Calculated properties

| formula | system | functional | remark | result |
|---|---|---|---|---|
| Si0.5Ge0.5(100)-(2×1):F (one F per dimer atom) | etch step (*Si)2SiF2 + F2(g) → (*Si)SiF3 + *SiF (F2 breaking the Si-Si back bond; once the site has reacted with 1 F2), reactant geometry at Si: r(Si–F) = 1.59, 1.59 Å and r(Si–Si) = 2.33, 2.34 Å, scissile bond 2.34 Å, A_cell = 1.22 nm² | r2SCAN+rVV10 | its k-points omit Γ, so the gap may be too wide; one random arrangement of the alloy | highest occupied level of the slab relative to the vacuum level before reaction -7.05 eV; LUMO level of the slab before the etch step (E_vac = 0) -5.56 eV; highest occupied energy level of the slab relative to vacuum after the reaction step and removal of any gaseous product -7.11 eV; E_LUMO of the reacted slab (E_vac = 0, any gas product removed) -5.46 eV |
| hydroxylated α-cristobalite SiO2(101) (single silanols, 4.9 OH/nm²) | reaction Y-O-H* + AlMe3 → Y-O-AlMe2* + CH4 (next cycle's ligand exchange; following O-H* + YCp3 → O-Y(C5H5)2* + CpH and then O-Y(C5H5)2* + H2O → O-Y(C5H5)(OH)* + CpH and then O-Y(C5H5)(OH)* + H2O → O-Y(OH)2* + CpH; the grafted Y is bonded to three O and one OH of the surface), in-plane supercell area of 1.63 nm² | r2SCAN+rVV10 | a surface group had already gained or lost an atom, unlike in the equation; the starting fragment isn't quite the equation's | highest occupied level of the slab relative to the vacuum level before the reaction -6.86 eV; vacuum-aligned lowest empty level of the slab before the surface reaction -1.23 eV; change in the slab's outward dipole per supercell on going from the initial surface to the saddle point 0.13 e Å |
| Ge(110), with one F on each top Ge atom | etch step (*Ge)GeF3 + H2O(g) → *GeH + GeF3(OH)(g) (H2O breaking the last Ge-Ge back bond; once the site has reacted with 2 F2), 1.36 nm² cell | r2SCAN+rVV10 | its k-points omit Γ, so the gap may be too wide | highest occupied level of the slab relative to the vacuum level before reaction -7.70 eV; LUMO level of the slab before the etch step (E_vac = 0) -5.71 eV |
| hydroxylated α-Al2O3(0001), with 15.3 bridging OH per nm² | reaction O-H* + GeF4 → O-GeF3* + HF (first ligand exchange), 1.37 nm² cell | r2SCAN+rVV10 | - | highest occupied level of the slab relative to the vacuum level before the reaction -5.57 eV; vacuum-aligned lowest empty level of the slab before the surface reaction -0.60 eV; highest occupied level of the slab relative to the vacuum level after the reaction and removal of any gaseous product -6.43 eV; post-reaction slab LUMO (vs. vacuum, any volatile product removed) -1.93 eV |